Formula	Space group	System	Theory	Remark	Result	expt.
Zn3S2Se	P3m1	-	HSE06@PBE	-	theoretical largest E_g near the Fermi energy 2.664 eV; theoretical E_LUMO − E_HOMO 2.664 eV	-
CoNiSi4 (11-20)	R-3m	9.4 Å film	DFT (PBEsol)	-	average DOS within approximately ±0.2 eV of the Fermi level 0.392 states/eV per atom	-
CdI2-type MgBr2	P-3m1	sheet, 1 layer	PBE+D3(BJ)	-	ΔH_f -1.69 eV atom⁻¹	-
Co4Cu	Immm	-	DFT-LDA	-	average DOS within approximately ±0.2 eV of the Fermi level 0.975 states/eV per atom; spin polarization around the Fermi energy -67.09 %; highest spin magnetic moment among all atomic sites 1.584 μB	-
Mg2CdZnO4 (11-20)	P3m1	5.1 Å film	SCAN	doubtful: it includes the strain energy of another functional's geometry	surface energy γ 1.20 J/m2	-
PtNiGe2 (1 0 0)	Pmn21	3.6 Å film	DFT (PBEsol)	doubtful	work function Φ 4.92 eV	-
NiSi2 (1 1 0)	Fm-3m	7.6 Å film	DFT (PBEsol)	-	average DOS within approximately ±0.2 eV of the Fermi level 0.265 states/eV per atom	-
Hf5CN4	R-3m	neutral N vacancy (V_{N}) (site 1 of 2), 30-atom cell, from the pure elements	DFT (r2SCAN)	-	energy of formation 3.74 eV	-
GeBi2S2Te2	R-3m	-	DFT (PBE)	-	ΔH_f -0.01 eV atom⁻¹	-
PdAuSn8	-	(010) film, about 12 Å thick (on the ordered crystal's own axes), with In for the outermost Sn	DFT (PBE)	-	work function Φ 3.95 eV	-
InGaAsSb (1 0 0)	Pmm2	19.7 Å film	DFT-LDA	-	IP 4.76 eV	-
rutile TiO2	P42/mnm	(100) surface, 11.5 Å film	hybrid DFT (HSE06)	-	theoretical VBM–CBM gap 3.63 eV	bulk TiO2 (rutile, P42/mnm): band gap 3.0 eV
c-BP (1 1 0)	-	20.9 Å film	DFT (PBEsol)	-	IP 5.49 eV	-
Li6CdTl5	P3m1	Ge at the Tl position (Ge_{Tl}) (site 5 of 5), 1 in 15	DFT (PBEsol)	-	average DOS within approximately ±0.4 eV of the Fermi level 0.335 states/eV per atom	-
BiSbTe3	R3m	sheet, 3 layers	HSE06@PBE	-	theoretical smallest valence-to-conduction band gap at the same k-point 0.556 eV	-
In3GaSe4	Pm	sheet, 2 layers	DFT-LDA	-	theoretical smallest valence-to-conduction band gap at the same k-point 0.992 eV	-